Calculated properties

[RPBE on r2SCAN geometries] Ni2Al3 (space group P-3m1, #164), iron substituting for nickel (FeNi): local magnetic moment on Fe = 0.7 μB